First-principles data

Calculations on Hf4ZnSnC2 (space group P-6m2) with DFT-PBEsol yield an E_f of -0.72 eV/atom.
Calculations on BaNiO3 (space group P63mc) (+1% biaxial strain in the (0001) plane) with r²SCANh yield a computed lowest direct band-gap energy E_dir of 2.796 eV.
With DFT-r2SCAN, we obtain for InAl₂P₂Sb (space group I4̄m2, No. 119) an electron effective mass of 0.38 m₀.
With HSEsol, we obtain for rhombohedral Bi2Se3 (space group R-3m) (-1.5% uniaxial strain along [0001]) a computed band-gap energy of 0.64 eV. Experiment gives unstrained Bi2Se3 (tetradymite, R-3m) a band gap of 0.27 eV (298 K).
With DFT-PBEsol, we obtain for CsPdO₆Cl (space group P312, No. 149) a lowest optical-branch frequency at the BZ center (negative for an imaginary mode) of 52.95 cm-1, an orientationally averaged electronic relative permittivity ε_r,∞ of 5.093 and a n_avg (long-wavelength limit, mean over directions) of 2.257.
With SOGGA, we obtain for SnB₂TiO₆ (space group R3̄, No. 148) a computed lowest direct band-gap energy E_dir of 1.950 eV.
With DFT-HSE06, we obtain for CoMo (space group Pm3̄m, No. 221) (remark: not the ground state) a cell volume per atom of 13.5 Å3/atom.
With DFT-PBEsol, we obtain for Zr₂Cu₃Si (space group R3̄m, No. 166) a polycrystalline shear wave velocity of 3.148 km/s and a Debye characteristic temperature from elastic data of 427.5 K.
With N12, we obtain for Li₂AlCoO₄ (space group P2/m, No. 10) an E_f of -2.10 eV/atom.
Calculations on ordered NiSn₁.₂₅Ge₀.₇₅ (space group P4̄3m, No. 215) (+0.8% uniaxial deformation along [001]) with r²SCAN+SOC yield a cell volume per atom of 18.4 Å3/atom.
With MACE-MPA-0 (machine-learned potential), we obtain for ZrFeNiSi2 (space group I-4m2) a cell volume per atom of 13.8 Å3/atom.
Calculations on BaCa₂P₂ (space group P3̄m1, No. 164) (+3% uniaxial deformation along [112̄0]) with DFT (LDA) yield a total energy per atom referenced to zero strain of 4.296 meV/atom and a uniaxial stress (+ tensile, − compressive) of 1.637 GPa.
Calculations on gadolinium orthoniobate (GdNbO₄) (space group I4₁/amd, No. 141) with LDA+U yield a highest spin magnetic moment among all atomic sites of 6.860 μ_B.
Calculations on ordered ZnS₀.₅Se₀.₅ (space group P4̄m2, No. 115) (at 4.5 GPa) with DFT-HSE06 yield a computed lowest direct band-gap energy E_dir of 2.946 eV.
Calculations on TiNbO₄ (space group I4̄m2, No. 119) (+1% uniaxial deformation along [001]) with DFT-PBEsol yield a lattice parameter a of 3.891 Å, a length of lattice vector c of 9.663 Å, a density of 4.649 g cm⁻³, an average nearest-neighbour interatomic distance of 1.986 Å, a distance from titanium to the closest atom in its first coordination shell of 1.986 Å and a first-shell Ti bond distance (max.) of 2.015 Å.
With PBE0, we obtain for LiTiPtAl (space group F4̄3m, No. 216) a computed band-gap energy of 2.36 eV.
Calculations on HfZr₂ (space group P6/mmm, No. 191) (-0.5% (0001) biaxial strain) with DFT-HSE06 yield a computed band-gap energy of 0.00 eV. In the lab, unstrained HfZr2 (phase not stated) shows a band gap of 0 eV (a metal, no gap).
Calculations on Y2CuIn (space group Fm-3m) with HISS (remark: without LO-TO splitting) yield a maximum zone-center phonon frequency (no LO-TO splitting) of 156 cm-1.
With rVV10, we obtain for GeSbSe₃ (space group R3̄, No. 148) (cell parameters taken from SiSbSe₃) a lowest optical-branch frequency at the BZ center (negative for an imaginary mode) of 31.45 cm-1.
Calculations on strontium tin oxide (SrSnO₃) (space group R3̄, No. 148) with DFT-PBEsol yield a static dielectric constant of 11.2. In the lab, SrSnO3 (Pnma) shows a static permittivity of 12 (ceramic).
With DFT-HSE06, we obtain for Ba₂ZrTiN₄ (space group P4mm, No. 99) (+1.2% (001) biaxial strain) a cell volume per atom of 17.1 Å3/atom.
Calculations on TiPt₂In (space group P4/mmm, No. 123) with DFT-PBEsol yield a density of states N(E) averaged over approximately E_F ± 0.2 eV of 0.703 states/eV per atom, a mean Fermi velocity ⟨v_F⟩ of 3.279 10⁵ m/s, a polarization-averaged intraband plasma energy of 3.988 eV, an intraband plasma frequency ω_p (E ∥ ab) of 4.161 eV, a ħω_p,c of 3.617 eV and an orientation-averaged ρλ product of 12.98 10⁻¹⁶ Ω m².
With PET-OMat-S (machine-learned potential), we obtain for Ge₃SSe₂ (space group C2/c, No. 15) a cell volume per atom of 21.9 Å3/atom.
Calculations on Zn4STe3 (space group Cm) with DFT-PBEsol yield a computed band-gap energy of 0.77 eV.